Computed values

Task: estimate the rev-vdW-DF2//r2SCAN+rVV10 result for the reaction O-Hf(NEtMe)3* + H2O + H2O → O-Hf(NEtMe)2(OH)* + HNEtMe + H2O (co-reactant's ligand exchange; following O-H* + Hf(NEtMe)4 → O-Hf(NEtMe)3* + HNEtMe; the grafted Hf is bonded to one O and one OH of the surface) on α-cristobalite SiO2(101) with single silanols (one OH per surface Si) at 4.9 per nm² (1.63 nm² cell) (remark: not checked against measurements).
Answer: ΔE_coads, both molecules before reaction, negative means bound -1.24 eV, reaction energy after desorption of the gaseous product, relative to the separated reactants -0.37 eV, reaction energy for the lowest-energy site found, between separated reactants and separated products -0.59 eV, reaction energy to the adsorbed product state, referenced to the separated reactants, before desorption -1.39 eV and total desorption energy of the two gaseous products 1.02 eV